First-principles data

A neutral tin monovacancy (site 2 of 2) in Sn3Se2Te [Immm] (30-atom supercell, elemental reference states) was studied in PET-OMAD-S (machine-learned potential), where its ΔEf equals 0.59 eV.
Within DFT-PBEsol, BaCaZr2O6 [Fm-3m] (remark: doubtful: the cell and its end members may not have kept one structure) is found to have a mixing energy relative to BaZrO3 and CaZrO3 in the Pm-3m structure of 6.353 meV/atom.